wurtzite AlN (space group P63mc), Y on Al's site next to interstitial N, charge +2, spin 1/2, about C1 symmetry, nucleus: Al with 5 N at 1.86 to 2.14 Å and 2 Al at 2.61 to 2.62 Å, 1.88 Å from the atom with the most spin by DFT-HSE06 (remark: the isotropic part lacks core polarization) → aluminum-27 A-tensor principal value closest to zero -0.77 MHz, ²⁷Al principal hyperfine constant A<sub>ii</sub> (middle in magnitude) -1.17 MHz, aluminum-27 A-tensor principal value with the largest magnitude 10.9 MHz